First-principles data

crystal; symmetry; system; theory; remark; result
AgCuZnGeTe4; I-4; under biaxial strain of -0.75% in the (001) plane; r²SCAN; -; calculated band gap E_g 0.00 eV
intermetallic HfNbSn; I4/mmm; -; HSE; -; cell volume per atom 20.7 Å^3/atom
BeZnTe2; R3m; +2.4% biaxial strain in the (0001) plane, other dimensions held; GGA-PBEsol; -; calculated lowest direct bandgap 1.834 eV
Au3SbSe4; I-42m; -; GGA-PBEsol; -; "C33 72.66 GPa; C44 17.30 GPa; ν_H 0.422; polycrystalline longitudinal sound velocity 3.187 km s⁻¹; polycrystalline transverse sound velocity 1.169 km s⁻¹; Debye temperature Θ_D from the average sound velocity 132.7 K"
VRh2Cu; Ama2; -; HSE; -; formation energy per atom -0.30 eV atom⁻¹
intermetallic Sc2RuCo; Fm-3m; -; PET-OMAD-S (machine-learned potential); -; "polycrystalline longitudinal sound velocity 5.601 km s⁻¹; polycrystalline transverse sound velocity 2.986 km s⁻¹; Debye temperature Θ_D from the average sound velocity 401.1 K"
intermetallic YZrFeAl3; R3m; -; PET-OMat-S (machine-learned potential); without LO-TO splitting; ω_max(Γ) 401 cm-1
AlBrI2; P-1; -; HSE06+D3; without LO-TO splitting; ω_max(Γ) 440 cm-1
In2Al3As4Sb; Cm; -; GGA-PBEsol; -; softest optical mode frequency at q = 0 (negative if unstable) 48.12 cm-1
copper gallium bromide (CuGaBr4); I-4; -; GGA-PBEsol; -; calculated band gap E_g 1.77 eV
intermetallic Ir8PdPt; P4/m; -; PET-OMat-S (machine-learned potential); -; bulk modulus K 303 GPa
intermetallic Ti5Ru3; P4/mmm; -; MACE-MPA-0 (machine-learned potential); -; cell volume per atom 15.0 Å^3/atom
BaMnSO; P21/m; under biaxial strain of +2% in the (010) plane; HSE; -; calculated band gap E_g 3.19 eV
InGa4AlSb6; P3m1; -4.5% uniaxial strain along [11-20]; GGA-PBEsol; -; "energy relative to the unstrained structure 14.52 meV atom⁻¹; uniaxial normal stress (compression negative) -3.649 GPa"
magnesium bismuth nitride (Mg6Bi2N); Fm-3m; -; HSE; -; softest optical mode frequency at q = 0 (negative if unstable) 69.17 cm-1
ZnCd3STe3; Cm; -; HSE; -; bulk modulus K 46 GPa
Ca3PdAs4; Immm; on the lattice of Sr3PdAs4; r²SCAN; -; calculated band gap E_g 0.00 eV
TiGe2C3; P63mc; -; r²SCAN; without LO-TO splitting; ω_max(Γ) 771 cm-1
intermetallic TiNbRu3Ga; Amm2; +3% [001] uniaxial strain; HSE; -; "density of states within about 0.2 eV of the Fermi energy 0.105 states/eV per atom; energy relative to the unstrained structure 12.53 meV atom⁻¹; uniaxial normal stress (compression negative) 9.189 GPa"
Hg3ZnSe2Te2; R3m; -; DFT-LDA; -; softest optical mode frequency at q = 0 (negative if unstable) 19.91 cm-1
barium lutetium oxide (Ba2Lu2O5); P4/mmm; at 8 GPa; r²SCAN; -; "softest optical mode frequency at q = 0 (negative if unstable) 59.58 cm-1; mean electronic dielectric constant ε_∞ 4.140; directionally averaged long-wavelength refractive index 2.035; n_e − n_o 0.045"
mercury tin chloride (HgSnCl6); R-3; -; TM; -; orientationally averaged effective hole mass (harmonic average) 1.591 mₑ
intermetallic CuAuIn; Imma; -; OFR2; -; cell volume per atom 18.8 Å^3/atom
L12 TiIr3; Pm-3m; at 20 GPa; r2SCAN+rVV10; -; "density of states within about 0.2 eV of the Fermi energy 0.588 states/eV per atom; average Fermi velocity 5.297 10⁵ m/s"
InAl2P2As; I-4m2; -2.4% uniaxial strain along [110]; r²SCAN; -; "softest optical mode frequency at q = 0 (negative if unstable) 82.16 cm-1; directionally averaged lattice thermal conductivity κ_L at 300 K 31.33 W m⁻¹ K⁻¹; lattice thermal conductivity perpendicular to the c axis at 300 K 36.35 W m⁻¹ K⁻¹; direction-averaged lattice contribution to the thermal conductivity at 300 K with every element isotopically pure 31.42 W m⁻¹ K⁻¹"
KSiH3; P21/m; -; r²SCAN; -; calculated lowest direct bandgap 2.529 eV
potassium sodium zinc hydride (KNa2ZnH5); Immm; under biaxial strain of -1% in the (001) plane; GGA-PBEsol; -; "softest optical mode frequency at q = 0 (negative if unstable) 86.99 cm-1; mean electronic dielectric constant ε_∞ 4.497; directionally averaged long-wavelength refractive index 2.121"
intermetallic ScAuZnAl; F-43m; -; WC; -; calculated band gap E_g 0.00 eV
CsLiI2; P4/nmm; -; GAM; -; "mean electronic dielectric constant ε_∞ 3.028; directionally averaged long-wavelength refractive index 1.740; n_e − n_o -0.033"
Ag4Br3I; I-42m; -; GGA-PBEsol; -; bulk modulus K 36 GPa
LiSr2LaSe4; P2/m; -; r²SCAN; -; "softest optical mode frequency at q = 0 (negative if unstable) -56.34 cm-1; mean electronic dielectric constant ε_∞ 5.246; directionally averaged long-wavelength refractive index 2.290"
BeAg2TiSe4; I-42m; -; PBEsol+U; -; m_e* 2.99 mₑ